DFT results

When interstitial N at the (10 -6 -4 1)/(8 -6 -2 -9) asymmetric grain boundary (70°) of hcp Ru (number 2 of 130 candidate sites, most stable first, ranked by a machine-learned force field, solute areal density 0.99 nm⁻²) is calculated with RPBE (remark: not checked against measurements), the ΔE_seg (reference: solute at its most stable site in bulk Ru, negative = favourable) is -1.76 eV.